| Formula | System | Theory | ²⁵Mg nuclear quadrupole coupling constant [MHz] | Voronoi spin population of the atom [electrons] |
|---|---|---|---|---|
| rock-salt MgO | Cu-on-Mg substitution, charge +1, spin 1, about Oh symmetry, nucleus: Mg with 6 O at 2.07 to 2.21 Å, 4.24 Å from the atom with the most spin, mean of 6 alike | r2SCAN on HSE06 geometries | 4.49 | 0.006 |